According to HSE, an O vacancy in amorphous Ga-Zn oxide (Ga:Zn = 1:1) (162-atom sample no. 1, Fermi level at the conduction band minimum, against ½O2) (remark: a learned potential made the glass; not checked against measurements) has a formation energy at the most stable site (charge +2) of 2.98 eV and a formation energy at the most stable site (charge 0) of 2.92 eV.
At the r2SCAN + transition-state theory level, interstitial H in amorphous In-Ga-Zn oxide (In:Ga:Zn = 5:1:3) (168-atom sample no. 6) (remark: a learned potential made the glass; the activation energy is too high, to judge by measurements) shows an activation energy of the defect's diffusivity (charge +1, 100 to 400 °C) of 1.27 eV and a log10 of the diffusivity's Arrhenius prefactor in cm²/s (charge +1, 100 to 400 °C) of -1.2.